formula	system	theory	remark	result
hexagonal wurtzite Al0.75Y0.25N(0001) slab between the Si-terminated (111) surfaces of two CoSi2 electrodes shorted together	8 cation planes thick, ordered alloy with zigzag chains of the rarer cation, fluorite-type CoSi2 strained to fit the film, abrupt single-domain model, at the interface that the polarization points toward	r2SCAN+rVV10	not checked against measurements; an electrode reconstructed	number of contacts per unit area between film Al and electrode Si atoms 8.1 per nm²; length of the shortest contact between aluminum in the film and silicon in the electrode 2.54 angstrom; mean contact distance between the film's aluminum and the electrode's silicon atoms 2.65 angstrom; number of contacts per unit area between film Al and electrode Co atoms 2.7 per nm²; length of the shortest contact between aluminum in the film and cobalt in the electrode 2.85 angstrom; mean contact distance between the film's aluminum and the electrode's cobalt atoms 2.85 angstrom
hexagonal wurtzite AlN(0001) slab between the Si-terminated (111) surfaces of two NiSi2 electrodes shorted together	8 cation planes thick, fluorite-type NiSi2 strained to fit the film, abrupt single-domain model, at the interface that the polarization points away from	r2SCAN+rVV10	not checked against measurements; the electrode is strained by up to 5.8%; an electrode reconstructed	number of contacts per unit area between film Al and electrode Si atoms 9.0 per nm²; length of the shortest contact between aluminum in the film and silicon in the electrode 2.71 angstrom; mean contact distance between the film's aluminum and the electrode's silicon atoms 2.74 angstrom